Calculations on Ge6TaTi2 (C222) with r2SCAN+D3(BJ) yield a theoretical bandgap of 0.0 eV.

Calculations on PdSe6Zr2 (C2/m) with r²SCAN yield a theoretical bandgap of 0.0 eV.

With r²SCAN, we obtain for the (100) facet of CdSeTe2Zn2 (I-4m2) (6.4 Å film) a theoretical bandgap of 1.7 eV.

Calculations on a film, in (100) orientation, of Ru2Si2Zr (about 8 Å thick (on the ordered crystal's own axes)) with GGA-PBEsol yield a theoretical bandgap of 0.0 eV.